Y_Ca (site 2 of 3) in Ca6Mg2Sr [P4/mmm, no. 123] (substitution level 1/24) was studied in r²SCAN+SOC, where its DOS near E_F (about ±0.4 eV) equals 1.053 states/eV per atom.
Bi substituting for Se in NbW3S7Se [P3m1] (1 in 4) was studied in GFN1-xTB (tight binding), where its DOS near E_F (about ±0.4 eV) equals 0.292 states/eV per atom.
TiRhAs [P31m] was studied in r²SCAN-L, where its DOS near E_F (about ±0.4 eV) equals 0.729 states/eV per atom.
Cd_Ni in In3Ni2 [P-3m1, no. 164] (substitution level 1/12) was studied in PBEsol, where its substitution energy equals 1.16 eV.